First-principles data

| compound | space group | method | states at Fermi level with spin-orbit coupling [per eV per atom] |
|---|---|---|---|
| Ti4WGa3 | I4/mmm | DFT (r2SCAN) | 0.60 |
| Ni3TeSe | No. 11 | DFT (r2SCAN) | 0.60 |